Computed values

B19 MoRh (Pmma) / r²SCAN / elastic stiffness C11: 537 GPa / elastic stiffness C12: 163 GPa / elastic stiffness C13: 192 GPa / elastic stiffness C22: 533 GPa / elastic stiffness C23: 157 GPa / elastic stiffness C33: 490 GPa
Zn3BeS4 (R3m) / r²SCAN / elastic stiffness C11: 139 GPa / elastic stiffness C12: 54.9 GPa / elastic stiffness C13: 46.6 GPa / elastic stiffness C33: 165 GPa / elastic stiffness C44: 35.1 GPa / elastic stiffness C14: 12.8 GPa
U3Fe2C5 (I4/mmm) / r²SCAN / interband imaginary permittivity ε″ at 0.5 eV: 31 / interband imaginary permittivity ε″ at 0.75 eV: 29 / interband imaginary permittivity ε″ at 1 eV: 27 / interband imaginary permittivity ε″ at 1.25 eV: 26 / interband imaginary permittivity ε″ at 1.5 eV: 24 / interband imaginary permittivity ε″ at 2 eV: 18
AgPbSF (P4/nmm) / r2SCAN + spin-orbit coupling / energy separation of the spin-split valence bands: 0.00 meV / valence-band spin-splitting coefficient α: 0.00 eV Å / spin splitting of the conduction band: 0.00 meV / conduction-band spin-splitting coefficient α: 0.00 eV Å
BaSrInGa (Amm2) / r²SCAN / CIE 1976 lightness: 76 / redness (a*): -3 / color parameter b*: 1 / CIELAB chroma C*: 3
La2MnIr3 (R-3m) / r²SCAN / minimum manganese–iridium bond distance d_min: 2.63 Å / minimum lanthanum–iridium bond distance d_min: 3.04 Å
ordered Hf0.8Zr0.2Ru (P4/mmm), 99Ru Mössbauer spectrum / r²SCAN / average Mössbauer isomer shift (IS) referenced to ruthenium metal: -0.09 mm/s
Na2MgSiSe4 (I-4) / r2SCAN+rVV10 shifted to the HSE06 gap / refractive index at 589 nm (E ⊥ c): 2.26 / n_c(589 nm): 2.20
Y2SnI2 (P-3m1) / r²SCAN / r2SCAN band gap without spin-orbit coupling: 0.11 eV
Pd2Si (I4/mmm) / r²SCAN / compression modulus: 176 GPa
LaPd12Bi3 (P4/mmm) / r²SCAN / optical reflectivity R at 450 nm: 58 % / optical reflectivity R at 550 nm: 60 % / optical reflectivity R at 633 nm: 60 % / optical reflectivity R at 650 nm: 60 %
CuZr6N4 (Cmcm) / r²SCAN / V/N: 14.1 A^3/atom